Calculated properties

crystal  space group  method  remark  result  experimental value
AgCdInSe3  Cm  r²SCAN+rVV10  -  lattice thermal conductivity along a at 300 K by the Boltzmann equation in r2SCAN 0.69 W/(m K); lattice thermal conductivity along b at 300 K by the Boltzmann equation in r2SCAN 1.02 W/(m K); lattice thermal conductivity along c at 300 K by the Boltzmann equation in r2SCAN 0.64 W/(m K); free path beyond which half of the heat is carried at 300 K by the Boltzmann equation in r2SCAN 5.5 nm; mean lattice thermal conductivity with one isotope of each element at 300 K by the Boltzmann equation in r2SCAN 0.78 W/(m K); share of the heat-carrying phonons' scattering that is by four-phonon collisions at 300 K by the Boltzmann equation in r2SCAN 43.0 %  -
stannite-type Cu<sub>2</sub>FeGeS<sub>4</sub>  -  r2SCAN  without scattering by spins  lattice thermal conductivity along a at 300 K by the Boltzmann equation in r2SCAN 9.41 W/(m K); lattice thermal conductivity along b at 300 K by the Boltzmann equation in r2SCAN 9.41 W/(m K); lattice thermal conductivity along c at 300 K by the Boltzmann equation in r2SCAN 9.06 W/(m K); mean lattice thermal conductivity with one isotope of each element at 300 K by the Boltzmann equation in r2SCAN 9.38 W/(m K); lattice thermal conductivity in its best direction at 300 K by the Boltzmann equation in r2SCAN 9.41 W/(m K)  -
tetragonal Sc<sub>2</sub>UO<sub>6</sub>  P4<sub>2</sub>/mnm, no. 136  r2SCAN  -  lattice thermal conductivity along a at 300 K by the Boltzmann equation in r2SCAN 9.02 W/(m K); lattice thermal conductivity along b at 300 K by the Boltzmann equation in r2SCAN 9.02 W/(m K); lattice thermal conductivity along c at 300 K by the Boltzmann equation in r2SCAN 8.50 W/(m K); free path beyond which half of the heat is carried at 300 K by the Boltzmann equation in r2SCAN 33.6 nm; mean lattice thermal conductivity with one isotope of each element at 300 K by the Boltzmann equation in r2SCAN 8.87 W/(m K); share of the heat-carrying phonons' scattering that is by four-phonon collisions at 300 K by the Boltzmann equation in r2SCAN 4.2 %  -
monoclinic SrAl<sub>4</sub>O<sub>7</sub>  C2/c, no. 15  r2SCAN  -  lattice thermal conductivity along a at 300 K by the Boltzmann equation in r2SCAN 7.14 W/(m K); lattice thermal conductivity along b at 300 K by the Boltzmann equation in r2SCAN 7.04 W/(m K); lattice thermal conductivity along c at 300 K by the Boltzmann equation in r2SCAN 10.78 W/(m K); free path beyond which half of the heat is carried at 300 K by the Boltzmann equation in r2SCAN 52.6 nm; mean lattice thermal conductivity with one isotope of each element at 300 K by the Boltzmann equation in r2SCAN 8.39 W/(m K); share of the heat-carrying phonons' scattering that is by four-phonon collisions at 300 K by the Boltzmann equation in r2SCAN 5.4 %  -
α-Al<sub>2</sub>O<sub>3</sub>  R-3c, no. 167  r2SCAN  -  lattice thermal conductivity along a at 300 K by the Boltzmann equation in r2SCAN 34.70 W/(m K); lattice thermal conductivity along b at 300 K by the Boltzmann equation in r2SCAN 34.70 W/(m K); lattice thermal conductivity along c at 300 K by the Boltzmann equation in r2SCAN 38.24 W/(m K); free path beyond which half of the heat is carried at 300 K by the Boltzmann equation in r2SCAN 49.8 nm; mean lattice thermal conductivity with one isotope of each element at 300 K by the Boltzmann equation in r2SCAN 35.94 W/(m K); share of the heat-carrying phonons' scattering that is by four-phonon collisions at 300 K by the Boltzmann equation in r2SCAN 3.1 %  thermal conductivity 0.3 W/(cm K) (corundum, in the basal plane, 298 K), thermal conductivity 0.4 W/(cm K), or 40 W/(m K) (sapphire, single crystal, along c, 300 K)
tetragonal LuAsO<sub>4</sub>  I4<sub>1</sub>/a, no. 88  r2SCAN  -  lattice thermal conductivity along a at 300 K by the Boltzmann equation in r2SCAN 10.41 W/(m K); lattice thermal conductivity along b at 300 K by the Boltzmann equation in r2SCAN 10.41 W/(m K); lattice thermal conductivity along c at 300 K by the Boltzmann equation in r2SCAN 6.83 W/(m K); free path beyond which half of the heat is carried at 300 K by the Boltzmann equation in r2SCAN 49.4 nm; mean lattice thermal conductivity with one isotope of each element at 300 K by the Boltzmann equation in r2SCAN 9.23 W/(m K); share of the heat-carrying phonons' scattering that is by four-phonon collisions at 300 K by the Boltzmann equation in r2SCAN 2.9 %  -
chalcopyrite CuAlS<sub>2</sub>  I-42d, no. 122  r2SCAN  -  lattice thermal conductivity along a at 300 K by the Boltzmann equation in r2SCAN 7.12 W/(m K); lattice thermal conductivity along b at 300 K by the Boltzmann equation in r2SCAN 7.12 W/(m K); lattice thermal conductivity along c at 300 K by the Boltzmann equation in r2SCAN 6.90 W/(m K); free path beyond which half of the heat is carried at 300 K by the Boltzmann equation in r2SCAN 315.3 nm; mean lattice thermal conductivity with one isotope of each element at 300 K by the Boltzmann equation in r2SCAN 7.07 W/(m K); share of the heat-carrying phonons' scattering that is by four-phonon collisions at 300 K by the Boltzmann equation in r2SCAN 14.3 %  -
tetragonal Cd<sub>2</sub>SnSe<sub>4</sub>  I-4, no. 82  r²SCAN+rVV10  -  lattice thermal conductivity along a at 300 K by the Boltzmann equation in r2SCAN 3.69 W/(m K); lattice thermal conductivity along b at 300 K by the Boltzmann equation in r2SCAN 3.69 W/(m K); lattice thermal conductivity along c at 300 K by the Boltzmann equation in r2SCAN 2.46 W/(m K); free path beyond which half of the heat is carried at 300 K by the Boltzmann equation in r2SCAN 45.6 nm; mean lattice thermal conductivity with one isotope of each element at 300 K by the Boltzmann equation in r2SCAN 3.35 W/(m K); share of the heat-carrying phonons' scattering that is by four-phonon collisions at 300 K by the Boltzmann equation in r2SCAN 14.1 %  -
CuMg2AlSe4  I-42m  r²SCAN+rVV10  -  lattice thermal conductivity along a at 300 K by the Boltzmann equation in r2SCAN 5.98 W/(m K); lattice thermal conductivity along b at 300 K by the Boltzmann equation in r2SCAN 5.98 W/(m K); lattice thermal conductivity along c at 300 K by the Boltzmann equation in r2SCAN 5.84 W/(m K); free path beyond which half of the heat is carried at 300 K by the Boltzmann equation in r2SCAN 103.6 nm; mean lattice thermal conductivity with one isotope of each element at 300 K by the Boltzmann equation in r2SCAN 6.05 W/(m K); share of the heat-carrying phonons' scattering that is by four-phonon collisions at 300 K by the Boltzmann equation in r2SCAN 18.0 %  -
cubic AgAl<sub>5</sub>S<sub>8</sub>  F-43m, no. 216  r²SCAN+rVV10  -  lattice thermal conductivity along a at 300 K by the Boltzmann equation in r2SCAN 3.44 W/(m K); lattice thermal conductivity along b at 300 K by the Boltzmann equation in r2SCAN 3.44 W/(m K); lattice thermal conductivity along c at 300 K by the Boltzmann equation in r2SCAN 3.44 W/(m K); free path beyond which half of the heat is carried at 300 K by the Boltzmann equation in r2SCAN 23.4 nm; mean lattice thermal conductivity with one isotope of each element at 300 K by the Boltzmann equation in r2SCAN 3.46 W/(m K); share of the heat-carrying phonons' scattering that is by four-phonon collisions at 300 K by the Boltzmann equation in r2SCAN 6.0 %  -
LaHI2  P63/mmc  r²SCAN+rVV10  -  lattice thermal conductivity along a at 300 K by the Boltzmann equation in r2SCAN 7.44 W/(m K); lattice thermal conductivity along b at 300 K by the Boltzmann equation in r2SCAN 7.44 W/(m K); lattice thermal conductivity along c at 300 K by the Boltzmann equation in r2SCAN 1.14 W/(m K); free path beyond which half of the heat is carried at 300 K by the Boltzmann equation in r2SCAN 47.9 nm; mean lattice thermal conductivity with one isotope of each element at 300 K by the Boltzmann equation in r2SCAN 5.36 W/(m K); share of the heat-carrying phonons' scattering that is by four-phonon collisions at 300 K by the Boltzmann equation in r2SCAN 7.4 %  -
tetragonal BeCdSn<sub>2</sub>P<sub>4</sub>  I-4, no. 82  r²SCAN+rVV10  -  lattice thermal conductivity along a at 300 K by the Boltzmann equation in r2SCAN 19.31 W/(m K); lattice thermal conductivity along b at 300 K by the Boltzmann equation in r2SCAN 19.31 W/(m K); lattice thermal conductivity along c at 300 K by the Boltzmann equation in r2SCAN 17.46 W/(m K); free path beyond which half of the heat is carried at 300 K by the Boltzmann equation in r2SCAN 421.0 nm; mean lattice thermal conductivity with one isotope of each element at 300 K by the Boltzmann equation in r2SCAN 20.01 W/(m K); share of the heat-carrying phonons' scattering that is by four-phonon collisions at 300 K by the Boltzmann equation in r2SCAN 8.2 %  -
CuZn2GaS4  I-42m  r2SCAN  -  lattice thermal conductivity along a at 300 K by the Boltzmann equation in r2SCAN 15.86 W/(m K); lattice thermal conductivity along b at 300 K by the Boltzmann equation in r2SCAN 15.86 W/(m K); lattice thermal conductivity along c at 300 K by the Boltzmann equation in r2SCAN 16.58 W/(m K); free path beyond which half of the heat is carried at 300 K by the Boltzmann equation in r2SCAN 310.2 nm; mean lattice thermal conductivity with one isotope of each element at 300 K by the Boltzmann equation in r2SCAN 16.34 W/(m K); share of the heat-carrying phonons' scattering that is by four-phonon collisions at 300 K by the Boltzmann equation in r2SCAN 14.8 %  -
rhombohedral NdBiO<sub>3</sub>  R3c, no. 161  r2SCAN  -  lattice thermal conductivity along a at 300 K by the Boltzmann equation in r2SCAN 3.32 W/(m K); lattice thermal conductivity along b at 300 K by the Boltzmann equation in r2SCAN 3.32 W/(m K); lattice thermal conductivity along c at 300 K by the Boltzmann equation in r2SCAN 2.67 W/(m K); free path beyond which half of the heat is carried at 300 K by the Boltzmann equation in r2SCAN 23.6 nm; mean lattice thermal conductivity with one isotope of each element at 300 K by the Boltzmann equation in r2SCAN 3.11 W/(m K); share of the heat-carrying phonons' scattering that is by four-phonon collisions in r2SCAN at 300 K 9.5 %  -
orthorhombic LiRhSnO<sub>4</sub>  Imma, no. 74  r2SCAN  -  lattice thermal conductivity along a at 300 K by the Boltzmann equation in r2SCAN 22.57 W/(m K); lattice thermal conductivity along b at 300 K by the Boltzmann equation in r2SCAN 16.80 W/(m K); lattice thermal conductivity along c at 300 K by the Boltzmann equation in r2SCAN 19.56 W/(m K); free path beyond which half of the heat is carried at 300 K by the Boltzmann equation in r2SCAN 136.3 nm; mean lattice thermal conductivity with one isotope of each element at 300 K by the Boltzmann equation in r2SCAN 20.06 W/(m K); share of the heat-carrying phonons' scattering that is by four-phonon collisions at 300 K by the Boltzmann equation in r2SCAN 6.2 %  -
monoclinic LiTaSiO<sub>5</sub>  P2<sub>1</sub>/c, no. 14  r2SCAN  -  lattice thermal conductivity along a at 300 K by the Boltzmann equation in r2SCAN 9.31 W/(m K); lattice thermal conductivity along b at 300 K by the Boltzmann equation in r2SCAN 4.61 W/(m K); lattice thermal conductivity along c at 300 K by the Boltzmann equation in r2SCAN 8.34 W/(m K); free path beyond which half of the heat is carried at 300 K by the Boltzmann equation in r2SCAN 36.0 nm; mean lattice thermal conductivity with one isotope of each element at 300 K by the Boltzmann equation in r2SCAN 7.52 W/(m K); share of the heat-carrying phonons' scattering that is by four-phonon collisions at 300 K by the Boltzmann equation in r2SCAN 7.9 %  -